First-principles data

Compound	Symmetry	System	Theory	Result
Sn2Si2CGe3	Amm2	at 8 GPa	DFT-PBEsol	lowest optical phonon at the zone centre (negative if imaginary) 15.80 cm⁻¹
Ag4Cl3Br	I-42m	-0.75% uniaxial strain parallel to [001]	DFT (r2SCAN)	energy relative to the unstrained cell 0.005 meV/atom; uniaxial stress, positive in tension -0.008 GPa
AgSc3Y2Se8	R3m	-	hybrid DFT (HSE06)	density 4.630 g/cm³; mean distance to the nearest neighbour 2.693 Å; lattice constant a 8.054 Å; lattice constant c 20.16 Å; mean distance from the Y site to its first shell of neighbours 2.795 Å
MgZn4S5	R3m	-	DFT (r2SCAN)	volume 20 Å³/atom